Calculated properties

At the rMS-RPBEl level, the niobium molybdenum sulfide NbMo3S8 (R3m, rhombohedral) (remark: doubtful: it includes the strain energy of another functional's geometry) shows a mixing energy relative to MoS2 and NbS2 in the R3m structure of 9.731 meV per atom.